* Cd3Mg2S4Se in #160: DFT-PBEsol (remark: doubtful) mean electronic relative permittivity 5.567, long-wavelength refractive index (mean over directions) 2.359
* Zn2Cd2MgPbSe6 in #8: DFT-r2SCAN mean electronic relative permittivity 6.629, long-wavelength refractive index (mean over directions) 2.575
* Cd2SnNa2Te4 in #12: DFT-PBEsol (remark: doubtful) mean electronic relative permittivity 10.05, long-wavelength refractive index (mean over directions) 3.170
* Rb3CsTeHI in #44, applied [100]–[010] shear of +1.5%: r2SCAN+D4 mean electronic relative permittivity 3.188, long-wavelength refractive index (mean over directions) 1.786
* KInCl3 in R3, +0.5% biaxial strain in the (0001) plane: AK13 mean electronic relative permittivity 2.720, long-wavelength refractive index (mean over directions) 1.649
* K2AsOF5 in I4mm: DFT-r2SCAN mean electronic relative permittivity 2.040, long-wavelength refractive index (mean over directions) 1.428, birefringence (extraordinary less ordinary index) 0.018
* MgSiPAs in #24: DFT-PBEsol (remark: doubtful) mean electronic relative permittivity 9.559, long-wavelength refractive index (mean over directions) 3.092
* PbLi2GeS3Se in #8, +2% equibiaxial strain in (010), other strain components zero: DFT-PBEsol mean electronic relative permittivity 8.030, long-wavelength refractive index (mean over directions) 2.834
* KRb3Sr4As4 in I4mm: DFT-PBEsol (remark: doubtful) mean electronic relative permittivity 6.157, long-wavelength refractive index (mean over directions) 2.481
* ZnMgSb2O7 in #5: DFT-r2SCAN mean electronic relative permittivity 3.442, long-wavelength refractive index (mean over directions) 1.855
* Sr3P2 (strontium phosphide) in #12: DFT-PBEsol mean electronic relative permittivity 7.043, long-wavelength refractive index (mean over directions) 2.654
* Sr3AsFBr2 in #123: DFT (LDA) mean electronic relative permittivity 4.639, long-wavelength refractive index (mean over directions) 2.154
* Na2PbGeSe4 in Cm: DFT-PBEsol mean electronic relative permittivity 9.597, long-wavelength refractive index (mean over directions) 3.098
* Mg2HgZnS4 in P3m1, at 2 GPa: DFT-PBEsol (remark: doubtful) mean electronic relative permittivity 5.689, long-wavelength refractive index (mean over directions) 2.385
* KNaCa2Cl2Br4 in Amm2: DFT-r2SCAN mean electronic relative permittivity 2.844, long-wavelength refractive index (mean over directions) 1.686
* BiCdRbI6 in #149, under 4.5 GPa: r2SCAN+D3(BJ)-ATM mean electronic relative permittivity 4.972, long-wavelength refractive index (mean over directions) 2.230, birefringence (extraordinary less ordinary index) -0.111